Relaxed structures from a DFT study of the reaction Ca* + SiF4(g) → [1 Si in Ca's place, with 2 F adsorbed]* + CaF2(g) at a top Ca atom (originally bonded to 5 O) on bare CaO(100)

They can include metastable forms and reference structures, such as a clean host or a free molecule. Learned potentials proposed many of the starting structures, and made any amorphous part.

A slab (Ca47F2O48Si), relaxed in r2SCAN+rVV10 with the first 24 atoms held:
98
Lattice="12.1866 0 0 4.6871 11.2492 0 0 0 27.5" pbc="T T F"
O 0 0.001 6.023
Ca 9.844 0.47 6
O 7.499 0.938 6.024
Ca 5.157 1.407 6
O 2.812 1.876 6.024
Ca 12.656 2.345 6
O 10.311 2.813 6.023
Ca 7.969 3.282 6
O 5.623 3.75 6.023
Ca 3.282 4.218 6.001
O 13.123 4.688 6.023
Ca 10.781 5.157 6.001
O 8.436 5.625 6.024
Ca 6.093 6.094 6
O 3.749 6.563 6.024
Ca 13.593 7.032 6
O 11.249 7.5 6.023
Ca 8.906 7.969 6
O 6.562 8.437 6.024
Ca 4.219 8.906 6.001
O 14.061 9.375 6.024
Ca 11.718 9.844 6
O 9.374 10.313 6.023
Ca 7.031 10.781 6
O 9.843 0.471 8.346
O 5.153 1.409 8.348
Ca 8.438 5.626 8.332
O 6.108 6.087 8.348
O 13.601 7.017 8.342
O 8.906 7.975 8.308
O 4.216 8.903 8.333
O 11.706 9.829 8.344
Ca 9.378 10.35 8.339
Ca 12.184 0.012 8.375
Ca 7.502 0.926 8.377
Ca 2.803 1.878 8.391
O 12.655 2.354 8.357
Ca 10.308 2.8 8.374
O 7.971 3.298 8.371
Ca 5.624 3.735 8.373
O 3.281 4.22 8.368
Ca 13.139 4.675 8.375
O 10.768 5.153 8.357
Ca 3.741 6.559 8.365
Ca 11.273 7.496 8.352
Ca 6.542 8.453 8.352
Ca 14.062 9.377 8.368
O 7.032 10.78 8.358
Ca 8.931 8.109 10.593
O 7.485 0.876 10.739
Ca 10.813 5.141 10.705
Ca 6.059 6.097 10.689
O 11.247 7.449 10.748
O 14.045 9.373 10.743
O 12.186 0.022 10.766
Ca 9.839 0.467 10.778
Ca 5.162 1.403 10.777
O 2.813 1.871 10.804
Ca 12.642 2.359 10.819
O 10.292 2.832 10.781
Ca 7.955 3.213 10.822
O 5.646 3.752 10.775
Ca 3.309 4.219 10.823
O 13.103 4.69 10.835
O 8.464 5.811 10.774
O 3.799 6.546 10.801
Ca 13.604 7.013 10.771
O 6.553 8.414 10.751
Ca 4.214 8.908 10.75
Ca 11.728 9.785 10.771
O 9.368 10.324 10.77
Ca 6.993 10.769 10.793
Si 8.499 6.034 12.477
O 9.837 5.206 12.862
O 6.941 5.788 12.856
O 8.823 7.634 12.852
O 7.885 2.905 13.045
O 13.649 7.056 13.025
O 4.173 8.973 12.988
Ca 12.15 0.012 13.143
O 9.831 0.429 13.096
Ca 7.47 0.782 13.15
O 5.122 1.3 13.099
O 12.66 2.368 13.123
O 3.39 4.219 13.144
Ca 14.061 9.354 13.108
O 11.63 9.682 13.115
Ca 9.359 10.298 13.105
O 7.046 10.69 13.131
Ca 2.848 1.845 13.158
Ca 10.129 2.852 13.203
Ca 5.802 3.717 13.2
Ca 13.299 4.638 13.314
Ca 3.669 6.635 13.287
Ca 11.315 7.312 13.293
Ca 6.435 8.354 13.286
F 11.874 5.586 14.648
F 5.292 7.039 14.693

A slab (Ca47F2O48Si), relaxed in r2SCAN+rVV10 with the first 24 atoms held:
98
Lattice="12.1866 0 0 4.6871 11.2492 0 0 0 27.5" pbc="T T F"
O 0 0.001 6.023
Ca 9.844 0.47 6
O 7.499 0.938 6.024
Ca 5.157 1.407 6
O 2.812 1.876 6.024
Ca 12.656 2.345 6
O 10.311 2.813 6.023
Ca 7.969 3.282 6
O 5.623 3.75 6.023
Ca 3.282 4.218 6.001
O 13.123 4.688 6.023
Ca 10.781 5.157 6.001
O 8.436 5.625 6.024
Ca 6.093 6.094 6
O 3.749 6.563 6.024
Ca 13.593 7.032 6
O 11.249 7.5 6.023
Ca 8.906 7.969 6
O 6.562 8.437 6.024
Ca 4.219 8.906 6.001
O 14.061 9.375 6.024
Ca 11.718 9.844 6
O 9.374 10.313 6.023
Ca 7.031 10.781 6
O 5.162 1.412 8.344
O 12.657 2.349 8.344
Ca 8.436 5.625 8.333
O 8.906 7.977 8.299
Ca 6.532 8.452 8.348
O 4.208 8.894 8.333
O 11.709 9.834 8.345
Ca 9.378 10.359 8.332
Ca 12.179 0.006 8.372
O 9.843 0.47 8.353
Ca 7.512 0.938 8.378
Ca 2.808 1.875 8.387
Ca 10.31 2.8 8.376
O 7.975 3.302 8.373
Ca 5.629 3.736 8.378
O 3.283 4.221 8.368
Ca 13.14 4.669 8.375
O 10.769 5.159 8.357
O 6.102 6.087 8.353
Ca 3.734 6.554 8.369
O 13.596 7.015 8.36
Ca 11.273 7.499 8.352
Ca 14.063 9.378 8.377
O 7.032 10.775 8.353
Ca 8.905 8.133 10.565
O 7.503 0.893 10.748
Ca 10.815 5.13 10.698
Ca 6.048 6.095 10.696
O 6.537 8.408 10.74
Ca 11.733 9.821 10.749
Ca 9.852 0.49 10.811
Ca 5.174 1.413 10.774
O 2.839 1.858 10.775
Ca 12.647 2.335 10.795
O 10.308 2.852 10.779
O 5.658 3.76 10.788
Ca 3.305 4.202 10.83
O 13.098 4.676 10.831
O 8.466 5.825 10.772
O 3.771 6.535 10.827
Ca 13.596 6.991 10.794
O 11.241 7.472 10.758
Ca 4.201 8.9 10.757
O 14.034 9.353 10.767
O 9.371 10.334 10.755
Ca 6.985 10.768 10.789
O 16.864 11.244 10.751
Ca 7.985 3.221 10.854
Si 8.505 6.081 12.466
O 8.803 7.694 12.826
O 9.882 5.327 12.863
O 6.959 5.813 12.861
O 12.777 2.234 13.028
O 4.136 8.926 12.998
Ca 12.156 0.003 13.144
O 9.832 0.39 13.123
O 5.151 1.303 13.095
Ca 2.862 1.816 13.144
O 7.92 2.942 13.081
O 3.378 4.199 13.149
O 13.508 6.954 13.126
Ca 11.244 7.416 13.128
Ca 14.051 9.359 13.124
O 11.622 9.688 13.092
Ca 9.351 10.31 13.09
O 7.051 10.649 13.123
Ca 7.498 0.813 13.163
Ca 5.815 3.729 13.213
Ca 13.256 4.511 13.324
Ca 3.606 6.595 13.311
Ca 6.408 8.332 13.286
Ca 10.2 2.966 13.363
F 11.572 4.259 14.666
F 5.256 6.969 14.677

A slab (Ca47F2O48Si), relaxed in r2SCAN+rVV10 with the first 24 atoms held:
98
Lattice="12.1866 0 0 4.6871 11.2492 0 0 0 27.5" pbc="T T F"
O 0 0.001 6.023
Ca 9.844 0.47 6
O 7.499 0.938 6.024
Ca 5.157 1.407 6
O 2.812 1.876 6.024
Ca 12.656 2.345 6
O 10.311 2.813 6.023
Ca 7.969 3.282 6
O 5.623 3.75 6.023
Ca 3.282 4.218 6.001
O 13.123 4.688 6.023
Ca 10.781 5.157 6.001
O 8.436 5.625 6.024
Ca 6.093 6.094 6
O 3.749 6.563 6.024
Ca 13.593 7.032 6
O 11.249 7.5 6.023
Ca 8.906 7.969 6
O 6.562 8.437 6.024
Ca 4.219 8.906 6.001
O 14.061 9.375 6.024
Ca 11.718 9.844 6
O 9.374 10.313 6.023
Ca 7.031 10.781 6
O 9.837 0.466 8.346
O 5.15 1.414 8.35
Ca 8.438 5.623 8.335
O 8.912 7.963 8.301
Ca 6.539 8.452 8.346
O 4.209 8.9 8.342
O 11.707 9.832 8.34
Ca 9.368 10.352 8.339
O 7.027 10.787 8.337
Ca 12.184 0 8.374
Ca 7.493 0.929 8.369
Ca 2.806 1.876 8.386
O 12.651 2.355 8.358
Ca 10.306 2.794 8.368
O 7.971 3.297 8.362
Ca 5.626 3.741 8.378
O 3.285 4.23 8.364
Ca 13.147 4.676 8.367
O 10.776 5.153 8.36
O 6.112 6.082 8.371
Ca 3.754 6.568 8.377
O 13.603 7.017 8.363
Ca 11.269 7.503 8.352
Ca 14.067 9.374 8.377
Ca 8.892 8.119 10.588
O 7.47 0.885 10.73
Ca 10.833 5.127 10.689
O 6.568 8.406 10.68
O 12.162 0.016 10.76
Ca 9.827 0.447 10.765
Ca 5.136 1.389 10.799
O 2.804 1.901 10.783
Ca 12.641 2.33 10.792
O 10.292 2.825 10.768
Ca 7.94 3.208 10.8
O 5.648 3.772 10.79
Ca 3.338 4.224 10.797
O 13.119 4.692 10.825
O 8.527 5.721 10.813
Ca 6.089 6.126 10.752
O 3.792 6.56 10.844
Ca 13.607 7.034 10.776
O 11.258 7.468 10.752
Ca 4.259 8.902 10.809
O 14.037 9.355 10.773
Ca 11.687 9.833 10.754
O 9.351 10.325 10.753
Ca 6.998 10.758 10.792
Si 8.584 5.988 12.503
O 8.882 7.592 12.771
O 7.038 5.754 12.924
O 7.895 2.921 13.024
O 9.988 5.238 12.954
O 6.951 10.86 13.036
O 9.802 0.421 13.086
Ca 7.423 0.8 13.143
O 5.104 1.367 13.126
Ca 2.827 1.858 13.146
O 12.582 2.444 13.122
Ca 10.127 2.773 13.146
O 3.322 4.257 13.12
Ca 13.302 4.621 13.143
O 13.482 6.961 13.14
Ca 11.215 7.523 13.11
O 4.122 8.957 13.068
Ca 14.039 9.391 13.126
O 11.625 9.734 13.084
Ca 16.853 11.233 13.142
Ca 5.811 3.73 13.215
Ca 3.641 6.664 13.316
Ca 9.239 10.318 13.314
Ca 6.636 8.336 13.681
F 5.264 6.891 14.724
F 8.266 9.181 14.934
